DFT results

Formula	Space group	Functional	Result
C15H18N2	P-1	r2SCAN+rVV10	avg. Bader vol. (C) 10.1 Å^3; avg. Bader vol. (H) 6.6 Å^3; avg. Bader vol. (N) 13.6 Å^3
Ge1 Ni2 Rh1	P4/mmm	r²SCAN	avg. Bader vol. (Ni) 10.7 Å^3; avg. Bader vol. (Rh) 14.8 Å^3; avg. Bader vol. (Ge) 12.3 Å^3
Al2 Ni2 Y1	I4/mmm	r²SCAN	avg. Bader vol. (Y) 15.2 Å^3; avg. Bader vol. (Ni) 23.6 Å^3; avg. Bader vol. (Al) 9.1 Å^3
Sc2Pd2Ge	C2/c	r²SCAN	avg. Bader vol. (Sc) 11.3 Å^3; avg. Bader vol. (Pd) 21.6 Å^3; avg. Bader vol. (Ge) 22.4 Å^3